[r2SCAN+rVV10 with HSE06 band edges] tetragonal MoO2(101)/BaAgSb(0001) interface (remark: this method failed a lab check: a barrier's change between two metals on one substrate): electron barrier = 0.83 eV, hole barrier = -0.48 eV
[r2SCAN] amorphous SiO2/largely crystalline HfO2 with an oxide layer whose cations are 75% Nd and 25% Dy (remark: a learned potential made the glass): threshold shift = -0.584 V, added thickness = 2.666 Å, energy per cation from its crystalline oxide = -0.319 eV
[r2SCAN with HSE06 band edges] interface between MoN and AlAs(110) (remark: this method failed a lab check: a barrier's change between two contacts on one III–V crystal; this method failed a lab check: a barrier's change between two nitrides or other such compounds on Si or Ge): electron barrier = 0.82 eV, hole barrier = 1.17 eV
[r2SCAN+rVV10] MoS2 monolayer/Sn(100) interface: unrelaxed work of separation = 0.405 J/m², spacing = 3.291 Å, work function of the contact = 4.237 eV, change of vacuum level on adding the sheet = 0.432 eV
[r2SCAN+rVV10] R-3c LaAlO3(01-12) on Fm-3m Ni(100) (remark: this method missed its lab check): electronic permittivity of the film along the normal = 4.43
[r2SCAN] interface between Zr6FeAl2 and β-Ga2O3(100): interface energy = -3.28 J/m²
[r2SCAN] interface between PtGe2 and SiGe(100): interface energy = 0.90 J/m²
[r2SCAN] crystalline Re on amorphous Al2O3 (remark: a learned potential made the glass): work function of the parted electrode = 4.973 eV, unrelaxed work of separation = 1.773 J/m²
[r2SCAN with HSE06 band edges] Tc/a-Al2O3 (remark: a learned potential made the glass; doubtful): hole barrier = 4.197 eV
[r2SCAN+rVV10] ZrN(100) with a polar orthorhombic ZrO2(100) overlayer (remark: carriers leaked into the film; this method missed its lab check): static permittivity of the film along the normal = 21.1
[r2SCAN+rVV10] Ga2Te5(101) with a TiGe2(111) overlayer (remark: this method failed a lab check: work of separation): work of separation = 0.78 J/m²
[r2SCAN+rVV10 with HSE06 band edges] Rb2SnCl6(111)/PbS(111) junction: valence offset (film less substrate) = -3.64 eV
[r2SCAN+rVV10] Pd(111)/thortveitite-structured Sc2Si2O7(111): spacing = 2.02 Å
[r2SCAN+rVV10] Rh(111)/scheelite-structured PbWO4(101): spacing = 2.18 Å
[HSE06] substitutional Ga on the Ge/Si site at the CoSi2(001)/Si0.5Ge0.5(001) interface, incorporated dose: 1.62x10^14 at/cm2 (remark: another sort of site lies lower; an idealized interface; the same calculation in r2SCAN failed its lab check): electron barrier = 0.75 eV, hole barrier = 0.18 eV
[r2SCAN+rVV10 with HSE06 band edges] ScB2(0001)/RuAs2(001) interface (remark: this method failed a lab check: a barrier's change between two metals on one substrate): electron barrier = 0.45 eV, hole barrier = 0.55 eV
[r2SCAN+rVV10] ferroelectric orthorhombic HfO2(100) with a HfGeO4(001) overlayer: work of separation = 3.36 J/m², shortest distance across = 2.11 Å, interface dipole = -0.40 eV
[r2SCAN with HSE06 band edges] largely disordered V3Y/a-Al2O3 (remark: a learned potential made the glass; doubtful): hole barrier = 4.944 eV
[r2SCAN+rVV10] Y(0001)/β-YF3-structured YF3(001) (remark: this method failed a lab check: a work of adhesion's change between two substrates): work of separation = 1.25 J/m², work of adhesion (at most twice the metal's surface energy) = 1.25 J/m², contact angle = 88 degrees
[r2SCAN+rVV10] Fm-3m Cu(110) on F-43m CdS(110): shortest distance across = 2.23 Å, interface dipole = -0.34 eV
[r2SCAN+rVV10] Ag(111)/ruthenium diboride-structured RuB2(210): work of separation = 2.44 J/m², work of adhesion (at most twice the metal's surface energy) = 2.44 J/m², contact angle = 14 degrees, spacing = 1.50 Å
[r2SCAN with HSE06 band edges] interface between ScSi and Si(110), with C segregated at the interface (remark: this method failed its lab check): electron barrier = 0.46 eV, hole barrier = 0.66 eV
[HSE06 with spin–orbit coupling] interface of Ga0.5625In0.4375As with Al0.8125In0.1875As, strained to InP (001): electron barrier from the first layer into the second = 0.746 eV, hole barrier from the first layer into the second = 0.380 eV, calculated first layer's gap = 0.627 eV, calculated second layer's gap = 1.753 eV
[r2SCAN+rVV10 with HSE06 band edges] Pt2Si(100)/Ba2SnO4(001) interface (remark: this method failed a lab check: a barrier's change between two metals on one substrate): electron barrier = 2.04 eV, hole barrier = 2.38 eV